Computed values

Compound	Symmetry	Functional	Volume [A^3/atom]
tetragonal AlVTi2	P4/mmm	DFT-r2SCAN	16.1
orthorhombic Mn2Ca2LiP3	Cmcm	DFT-r2SCAN	19.4
Zr2SiO6	P2/c	DFT-r2SCAN	12.0
Mo2CrB6	R-3m	DFT-r2SCAN	8.7
triclinic In2PtGeS5	P-1	r²SCAN+rVV10	21.5
triclinic vanadium dioxyfluoride (VO2F)	P1	SCAN	11.6
CuZn2O3	Cc	DFT-r2SCAN	11.4
monoclinic iridium(III) oxide (Ir2O3)	P21/c	DFT-r2SCAN	11.1
monoclinic VAlBO5	P21/c	r²SCAN+U	8.8
GaGe3N5	P-6	DFT-r2SCAN	12.6
MnNbO4	I41md	r²SCAN+U	11.2
tetragonal BeTaB	I41md	DFT-r2SCAN	9.9